{"formula": "CsGe₂Br₅", "sg": "P2₁/m", "xc": "HSE06+D3", "total magnetic moment per atom [μB per atom]": 0.00}
{"formula": "niobium palladium selenide (Nb₂Pd₃Se₈)", "sg": "Pbam", "xc": "HSE06", "total magnetic moment per atom [μB per atom]": 0.00}
{"formula": "calcium lead bismuth antimonide (CaPb₂Bi₂Sb₂)", "sg": "R3̄m", "xc": "r²SCAN", "total magnetic moment per atom [μB per atom]": 0.00}
{"formula": "calcium zinc nitride (CaZnN)", "sg": "P4/nmm", "xc": "r²SCAN", "remark": "the magnetic order is undecided", "total magnetic moment per atom [μB per atom]": 0.05}
{"formula": "tantalum niobium sulfide (TaNbS)", "sg": "P4/nmm", "xc": "LDA", "total magnetic moment per atom [μB per atom]": 0.00}
{"formula": "Sc-Pd-Sn compound ScPdSn", "sg": "P6̄2c", "xc": "r²SCAN", "total magnetic moment per atom [μB per atom]": 0.00}
{"formula": "Tl₃BO₃", "sg": "P6₃/m", "xc": "r²SCAN", "total magnetic moment per atom [μB per atom]": 0.00}
{"formula": "rhenium cobalt boride (ReCoB)", "sg": "Pnma", "xc": "PBEsol", "total magnetic moment per atom [μB per atom]": 0.00}
{"formula": "Ba-Au-Sn compound BaAu₄Sn₁₂", "sg": "Im3̄", "xc": "r²SCAN", "total magnetic moment per atom [μB per atom]": 0.00}
{"formula": "thorium zirconium bromide (ThZrBr₈)", "sg": "C2", "xc": "r2SCAN+rVV10", "total magnetic moment per atom [μB per atom]": 0.00}
{"formula": "cesium barium fluoride (Cs₃BaF₅)", "sg": "P6̄m2", "xc": "r²SCAN", "total magnetic moment per atom [μB per atom]": 0.00}
{"formula": "strontium lanthanum iron nitride (SrLaFe₂N₃)", "sg": "C2", "xc": "r²SCAN", "total magnetic moment per atom [μB per atom]": 0.00}
{"formula": "Ti-Mn-Fe-Co compound TiMnFeCo", "sg": "F4̄3m", "xc": "r²SCAN", "total magnetic moment per atom [μB per atom]": 1.26}
{"formula": "silver magnesium gold oxide (AgMgAuO₄)", "sg": "Imma", "xc": "r²SCAN", "total magnetic moment per atom [μB per atom]": 0.00}
{"formula": "SrMg2Zn2", "sg": "I4/mmm", "xc": "PBEsol", "total magnetic moment per atom [μB per atom]": 0.00}
{"formula": "sodium barium aluminum nitride (NaBa₄Al₃N₆)", "sg": "Im3̄m", "xc": "r²SCAN", "total magnetic moment per atom [μB per atom]": 0.00}